Within hybrid DFT (HSE06), TmSb (Pm-3m, #221) (remark: 4f levels left out) is found to have a calculated VBM–CBM gap of 0.0 eV.
YAgF₄ (Cmmm, #65) was studied in DFT (r2SCAN), where its main component V_zz of the EFG tensor at Ag equals 4.26 ×10²¹ V/m², its asymmetry parameter η of the Ag EFG tensor equals 0.40, its main component V_zz of the EFG tensor at Y equals 13.5 ×10²¹ V/m² and its asymmetry parameter η of the Y EFG tensor equals 0.36.
Within r²SCAN+rVV10, Sr2HgP2 (Cmc21) is found to have an effective electron mass in the b direction of 0.16 m_0, a m_e*[001] of 0.20 m_0 and an effective electron mass in the a direction of 0.22 m_0.
MoCrB₂ (I-4m2, #119) was studied in DFT (r2SCAN), where its average Bader charge of Mo equals 0.72 e, its average Bader charge of Cr equals 0.89 e and its average Bader charge of B equals -0.80 e.